1. baddeleyite (zirconia), Cl-Nb pair (Cl_{O}–Nb_{Zr}), charge -1, spin 1/2, on the O site with 3 Zr at a mean 2.09 Å, about C1 symmetry, nucleus: Nb with 6 O at 2.12 to 2.34 Å and 1 Cl at 2.39 Å, part of the defect and with the most spin: HSE06 (remark: transition-metal guests' couplings missed their lab check; the orbital term is left out, and may be large) axial ⁹³Nb hyperfine coupling b (A∥ = a + 2b) -72.6 MHz
2. monoclinic hafnium oxide, F-Nb pair (F_{O}–Nb_{Hf}), charge 0, spin 1, on the O site with 3 Hf at a mean 2.08 Å, about C1 symmetry, nucleus: Nb with 6 O at 2.09 to 2.27 Å and 1 F at 2.22 Å, part of the defect and with the most spin: DD-PBE0 on HSE06 geometries (remark: transition-metal guests' couplings missed their lab check; the orbital term is left out, and may be large) axial ⁹³Nb hyperfine coupling b (A∥ = a + 2b) -26.2 MHz